Computed values

Formula; Case; Method; Remark; IR intensity per cell summed over both in-plane directions [km/mol]
α-cristobalite SiO2(101) surface with 4.9 single silanol groups per nm²; band of the torsion of OH bonded to Si (one mode per cell) at the reacting site after the step O-SiMe3* + HfCl4 → O-HfCl3* + SiMe3Cl (earlier: SiMe3(NMe2) binds at O-H and loses NMe2 as HNMe2), 1.6 nm² cell; PBEsol; "not checked against measurements; the product may have lower forms; rough, from few k-points"; 110